First-principles data

the reaction CH2CCH(CH2)O* → CH2CH(O)CCH* + H* on Ir(100) by harmonic transition-state theory on r2SCAN+rVV10//rev-vdW-DF2 (remark: the same calculation in rev-vdW-DF2 missed its lab check on barriers) → log₁₀ of the forward rate constant k_f (s⁻¹) at 200 °C 12.1, log₁₀ of the forward rate constant k_f (s⁻¹) at 300 °C 12.3, log₁₀ of the forward rate constant k_f (s⁻¹) at 400 °C 12.5, log10 of the site-normalized backward rate constant in s⁻¹ at unit coverages, 300 °C 6.8
the reaction Rh(acac)(cod)* → Rh(cyclo[CH2CH2CHCHCH2CHCHCH])(acac)* + H* on Rh(111) precovered with 4.5 C2H5 per nm², 1.57 nm² cell, acac: acetylacetonate, cod: 1,5-cyclooctadiene by harmonic transition-state theory on RPBE//rev-vdW-DF2 (remark: may be too fast, as any rise to the separated fragments isn't counted; the reactant is unbound in this method, so this means little) → log₁₀ of the forward rate constant k_f (s⁻¹) at 200 °C -0.9, log₁₀ of the forward rate constant k_f (s⁻¹) at 300 °C 1.4, log₁₀ of the forward rate constant k_f (s⁻¹) at 400 °C 3.1
SiH(CH3)3* → SiH(CH3)2* + CH3* on Mo(110) precovered with 5.3 I atoms/nm², supercell area of 1.12 nm² by harmonic transition-state theory on optB88-vdW//rev-vdW-DF2 (remark: the same calculation in rev-vdW-DF2 missed its lab check on clean surfaces' barriers; the barrier may be too high, as the path starts above the reactants' lowest state; the layer rearranges into a higher form than its reference, and a lower one may exist; only an estimate, as no saddle converged; may be too fast, as any rise to the separated fragments isn't counted) → log₁₀ of the forward rate constant k_f (s⁻¹) at 200 °C -4.5, log₁₀ of the forward rate constant k_f (s⁻¹) at 300 °C -2.1, log₁₀ of the forward rate constant k_f (s⁻¹) at 400 °C -0.4, base-10 logarithm of the reaction probability per incident gas molecule at 300 °C, if not blocked by the layer -14.3